Compound & Space group & Theory & Computed minimum direct band gap [eV] \\
\hline
CsFeBP3O11 & Pnma & HSE & 4.19 \\